DFT results

the gas-phase reaction TiCl4(thf) → TiCl4 + THF (thf: tetrahydrofuran) was studied in CCSD(T)//PBE0-D3(BJ) (remark: not checked against measurements), where its bond dissociation energy at 298 K (as an enthalpy) equals 61.1 kJ mol⁻¹.

aluminum cluster (n = 3) on a bare theta-phase TaN(0001) substrate with an tantalum-terminated surface (minimum-energy configuration found, non-reacted with the surface) was studied in RPBE (remark: the same calculation in r2SCAN+rVV10 missed its lab check), where its per-atom dissociation energy of the supported cluster into isolated adatoms equals 0.33 eV, its energy to remove one atom from the cluster as an isolated adatom equals 0.74 eV, its formation energy per metal atom (reference: bulk metal) equals -0.63 eV and its average binding energy per atom of the supported cluster, free-atom reference (positive = bound) equals 3.79 eV.

Within r2SCAN+rVV10, a free-standing (001) film of 6 cation layers cut from polar orthorhombic (Pca21) HfO2 (polar axis c, with 1 × (O replaced by NH) on each face per 26 Å² cell, faces named by its polarization as cut) (remark: not checked against measurements; the film left that phase as it relaxed, and what it became depends on the search) is found to have an average M–O_4c bond length on the negative polar face of 2.22 angstrom and an average Bader charge of 4-fold cation-coordinated oxygen at the negatively polarized surface of -1.36 e.

Within RPBE, a silicon dangling bond back-bonded to three silicon atoms near the interface of Si<sub>2</sub>N<sub>2</sub>O with Si(001) (1.0 Å into the Si from interface 2, total charge 0, reaction: Si-H → bare Si + H in a nearby bond) (remark: one path at one site in one model; the same calculation in HSE06 missed its lab check) is found to have an E<sub>TS</sub> − E<sub>IS</sub> of 2.18 eV, a backward barrier of 0.47 eV and an energy change of the reaction (products minus reactants) of 1.72 eV.

Within optB88-vdW//r2SCAN+rVV10, the reaction Ru(C6H6)(chd) → Ru(C6H6)* + chd (Ru(C6H6)(chd) = (benzene)(1,3-cyclohexadiene)ruthenium) at a full inhibitor layer of acetic acid (bound by AcOH + NH2* → C2H3O2* + NH3; 4.3 per nm²) on amorphous Si<sub>3</sub>N<sub>4</sub> surface with 4.3 NH<sub>2</sub> nm⁻² and 4.3 NH nm⁻² (1.16 nm² periodic slab model) (remark: not checked against measurements; from a constrained structure, not a true saddle; its edge-sharing tetrahedra may be unusually reactive; one patch of a glass that a learned potential made; the constraint may raise the top; the slab has a lower form; the true top may be higher) is found to have a transition-state energy relative to the separated reactants of 2.74 eV, an E<sub>a</sub> from the adsorbed state of 3.76 eV and a transition-state destabilization by the inhibitor (positive if raised), inhibited minus uninhibited surface at their respective best sites of 1.29 eV.

Within PBEsol with a finer k-mesh on r2SCAN+rVV10 geometries, a zero-bias MIM junction of FE Hf<sub>0.5</sub>Zr<sub>0.5</sub>O<sub>2</sub>(001) (Pca2_1) with W(110) on both sides (8 cation planes thick, ordered alloy, bcc W strained to fit the film, abrupt single-domain model, polarization counted from cubic fluorite, with Al in place of all the outermost cations and 1/2 O removed for each outermost cation at its top interface) (remark: not checked against measurements) is found to have a [E(P↑) − E(P↓)]/A of -0.40 J/m².

Al-terminated CsCl-type NiAl(100) with 7.6 O atoms per nm², deposited at random and annealed (mean of 2 realizations, slab cross-section 131 Å²) was studied in PBEsol + Boltzmann transport (remark: the same calculation in r2SCAN missed its lab check on pure metals), where its 1 - p (0 for a specular surface) equals 0.756 and its thickness-normalised excess resistivity Δρ·d for one surface of a thick film equals 8.67 μΩ cm nm.

Within B3LYP-D4/C-PCM, the intermediate in the aqueous cleavage of the Si-C bond of Si(OSiH3)2(OH)-CH3 (a cluster model of a low-k organosilicate) by water (3 further explicit waters, in pure water, associative path; at this point: adduct) is found to have a silicon–carbon separation along the bond to the leaving group of 1.874 angstrom.

Within r2SCAN ΔSCF on HSE06 geometries, an N atom (bonded to 4 Si at 1.79 to 1.83 Å; 1.8 Å from the defect's centre; 5.6 Å into the amorphous Si3N4 from the interface) at a Si dangling bond (backed by three N) (charge +1; 6.4 Å into the amorphous Si3N4 from the interface) in a stack of SiO<sub>2</sub> film on Si<sub>3</sub>N<sub>4</sub> (remark: atoms' shifts narrowly missed their lab check; one small model of the interface) is found to have a defect-induced shift in the N 1s binding energy of the same atom of 2.09 eV.

Within B2GP-PLYP-D3(BJ)//ωB97X-D3(BJ), NiClBr → NiCl + Br (gas phase) (remark: not checked against measurements; spin-contaminated; an electronic state is unsure) is found to have a dissociation energy at 0 K of 3.73 eV.

gaseous RuEt(CO)2⁻ (anion of: dicarbonyl(ethyl)ruthenium) was studied in ωB97M-V//ωB97X-D3(BJ), where its ground-state spin multiplicity (2S + 1) equals 1.

Within r2SCAN on HSE06 geometries, a H interstitial defect in c-boron nitride (charge 0, spin 1/2, about C3v symmetry, nucleus: B with 1 H at 1.31 Å and 3 N at 1.51 Å, with the most spin) is found to have an e²qQ/h for ¹¹B of -0.84 MHz and a site spin magnetisation (Voronoi-cell integration) of 0.392 electrons.

A Zn atom (neighbours O at 1.85, 1.96, 1.98 and 2.33 Å; nearest metal In at 2.70 Å; 2.7 Å from the defect) at an O vacancy (charge +2; the missing O was bonded to 3 In and 1 Zn; nearest metals In at 2.4 Å, In at 2.5 Å, Zn at 2.7 Å, In at 2.9 Å and Zn at 3.1 Å) in amorphous indium gallium zinc oxide with an atomic ratio of In:Ga:Zn = 5:1:6 was studied in HSE06 on r2SCAN geometries (remark: such values missed their lab check; a learned potential made the glass), where its ⁶⁷Zn quadrupole coupling constant (C_Q) equals 40.8 MHz and its quadrupolar asymmetry parameter η<sub>Q</sub> equals 0.56.

the reaction Ru(acac)3* → Ru(CH3C(O)CC(CH3)O)(acac)2* + H* on Al-terminated RuAl(100) (acac: acetylacetonate) was studied in harmonic transition-state theory on RPBE//rev-vdW-DF2 (remark: close to its periodic image, so may depend on the cell's size; a much lower path may exist), where its lg(k<sub>rev</sub>/s⁻¹) at 300 °C, site-normalised, unit coverages equals -28.9.

An H atom (neighbours Zn at 1.83 Å (which has 4 O), Zn at 2.09 Å (4 O); nearest O at 2.21 and 2.30 Å) with the most spin in its sphere at interstitial H (charge 0; as H on metal; nearest metals Zn at 1.8 Å, Zn at 2.1 Å, Ga at 2.4 Å, Zn at 2.4 Å and Zn at 2.9 Å) in amorphous indium gallium zinc oxide with an atomic ratio of In:Ga:Zn = 1:1:4 was studied in HSE06 on r2SCAN geometries (remark: a learned potential made the glass; this form is never the stable one in HSE06), where its s-like net spin within the atom's PAW radius equals 0.276 electrons.

A free-standing 2.96 nm thick (100) film of cobalt aluminide [#221] (21-atomic-layer slab, Al termination on both surfaces, 300 K, current ∥ [010]) was studied in GGA-PBEsol (remark: not checked against measurements), where its ballistic conductance per unit width at E − E<sub>F</sub> = -0.2 eV equals 16.3 G₀/nm, its ballistic conductance per unit width at E − E<sub>F</sub> = -0.1 eV equals 18.0 G₀/nm, its ballistic conductance per unit width at E − E<sub>F</sub> = +0.1 eV equals 24.5 G₀/nm and its ballistic conductance per unit width at E − E<sub>F</sub> = +0.2 eV equals 32.6 G₀/nm.

Within ωB97M-V//ωB97X-D3(BJ), the gas-phase reaction e + TaF<sub>5</sub>(NH<sub>3</sub>) → NH<sub>3</sub>⁺ + TaF<sub>5</sub> + 2e (remark: not checked against measurements) is found to have a 0 K thermochemical limit for the reaction of 11.45 eV.

charge-compensated Mo-doped polar orthorhombic ZrO<sub>2</sub> (Pca2_1) with Mo on 12.5% and vacancies on 6.25% of the cation sites (fully relaxed, one Zr<sub>26</sub>Mo<sub>4</sub>O<sub>64</sub> SQS, uniform shift-across (SA) switching path through Pbcm, O passing through the cation planes) was studied in GGA-PBEsol (remark: not checked against measurements), where its ΔE<sub>sw</sub> (switching barrier) equals 134.2 meV per formula unit, its energy difference between the reversed and initial states at fixed dopant positions equals -5.4 meV per formula unit and its spontaneous polarisation along c, taken as half the switched charge equals 82.8 μC/cm².

Within r²SCAN, slip by 1/3[1-100] on (0001) in beryllium [#194] is found to have a modulus of the Burgers vector for this slip of 1.306 angstrom.

An O atom (bonded to 1 In and 2 Ga at 1.83 to 2.21 Å) in amorphous InGaZnO<sub>4</sub> quenched at 3 K/ps (defect-free, melt-quenched sample 7) was studied in LAK on r2SCAN geometries (remark: such values missed their lab check; a learned potential made the glass), where its ¹⁷O NMR quadrupolar coupling parameter C_Q equals 4.93 MHz.

interstitial H near the interface of SiO2 on Si0.5Ge0.5(001) strained to Si (8.4 Å into the Si0.5Ge0.5 from interface 1, bonded to 1 Ge + 1 Si at charge +1, bonded to 1 Si at charge -1, Fermi level at the VBM of Si0.5Ge0.5, against H2 molecules) was studied in r²SCAN (remark: one site in one model; not checked against measurements), where its formation energy, charge state +1 equals 1.49 eV, its formation energy, charge state 0 equals 1.74 eV and its formation energy, charge state -1 equals 1.57 eV.

CH<sub>3</sub> on Al/Sc-terminated Al<sub>3</sub>Sc(111) was studied in RPBE//rev-vdW-DF2 (remark: the same calculation in rev-vdW-DF2 missed its lab check on binding energies), where its Gibbs free energy change on adsorption (harmonic) at 200 °C and 10 Pa equals -0.42 eV, its Gibbs free energy change on adsorption (harmonic) at 300 °C and 10 Pa equals -0.18 eV and its Gibbs free energy change on adsorption (harmonic) at 400 °C and 10 Pa equals 0.05 eV.

MoO2Cl2 adsorbed on a full inhibitor layer of acetic acid (bound by AcOH → C2H3O2* + ½ H2; 7.4 per nm²), less one molecule per cell, on bare W(110) (1.48 nm² cell) was studied in transition-state theory on optB88-vdW//r2SCAN+rVV10 (remark: not checked against measurements; the inhibitors move aside, over an unknown barrier; with estimated vibrations), where its Arrhenius activation energy of molecular desorption at 400 °C equals 1.06 eV, its lg(k<sub>des</sub>/s⁻¹), molecular desorption, T = 250 °C equals 7.7, its lg(k<sub>des</sub>/s⁻¹), molecular desorption, T = 400 °C equals 10.1 and its lg(k<sub>des</sub>/s⁻¹), molecular desorption, T = 550 °C equals 11.5.

Within RPBE//r2SCAN+rVV10, the removal of one surface atom as InCl3(g) on initially bare InP(110), after adsorbing 2.7 Cl per nm² (1.47 nm² cell) (remark: not checked against measurements; a rebuilt layer, which a real surface needn't reach; an upper bound) is found to have a lowest-energy removal cost among the sites examined, any ligands taken off the surface of 2.73 eV.